Simulation summary

We ran PBE on the Si dimer terminated by Cl on the left atom and H on the right and found that its steric and strain contribution to the energy is 0.05 eV per dimer and its ionization energy is 5.31 eV. When Si: silicon with 3 B added and 4 Si removed, in charge state −1, structure d7fa20 is calculated with PBEsol, the energy relative to the initial configuration is -0.84 eV. When CrSiO5 (space group #36) is calculated with r2SCAN+rVV10, the calculated E_gap is 2.99 eV. When the (001) surface of InBr2F (space group C2/m) is calculated with r2SCAN+rVV10, the electron affinity χ at the slab's level of theory is 4.38 eV and the ionisation energy IE at the slab's level of DFT is 7.58 eV. We ran HSE (33% exact exchange) defect energies with mass action on ZnTe:Li ([Li] = 10^17.65 cm⁻³, growth temperature 600 °C, anion share 1) (remark: in holes, at the solubility limit) and found that its log₁₀(doping limit/cm⁻³) is 18.94. When an Yb3SiO(1 1 1) slab (space group #62) is calculated with r2SCAN+rVV10, the surface energy per unit area is 1.33 J/m². We ran HSE06 on Ba2PbZrO6 (space group #225) and found that its calculated smallest direct gap is 3.87 eV. When a Na2B3N3S(0001) slab (space group #150) is calculated with HSE06, with the vacuum from r2SCAN+rVV10, the ionisation energy calculated with HSE06 is 3.95 eV and the EA (HSE06) is 0.77 eV. We ran r2SCAN+D4 on CuSbI (space group #164) and found that its V/N is 30.1 Å^3/atom. We ran RPBE with the computational hydrogen electrode on Pt/Pd/Rh(111) at −1% strain and found that its η_ORR is 0.367 V and its hydrogen evolution overpotential is 0.15 V. We ran r²SCAN on Al2As2O7 (space group #8) (non-spin-polarized) and found that its calculated density is 4.37 g/cc and its E_coh is 5.01 eV/atom. We ran PBEsol on Al on 2-plane ZnSe on GaAs(110) and found that its W_sep is 1.11 J/m². When the (001) surface of TmNiBC (space group P4/nmm) is calculated with PET-MAD, the transition-state energy for NH3 dissociation (MLIP energies and geometries) is -0.08 eV, the MLIP molecular adsorption energy of NH3 (MLIP-relaxed structures) is -0.77 eV and the E_ads(dissociated NH3, adjacent fragments, MLIP//MLIP) is -0.28 eV. We ran r²SCAN on Ag2WS4 (space group #121) and found that its V/N is 25.5 Å^3/atom. When CaNi4Zn2 (space group #136) is calculated with PBE, the calculated density is 6.68 g/cc, the ΔE vs. competing phases is 41 meV/atom, the E_coh is 3.50 eV/atom and the density of states at the Fermi energy is 0.64 per eV per atom. We ran r2SCAN+rVV10 on a VW(1 1 1) slab (space group #65) and found that its surface energy per unit area is 3.44 J/m².